With LAK, we obtain for neutral V_Sn (site 3 of 3) in ordered Sn0.6Si0.4 (R-3m) (30-atom cell, Sn-rich) (remark: doubtful: it includes the strain energy of another functional's geometry) a formation energy of 0.81 eV.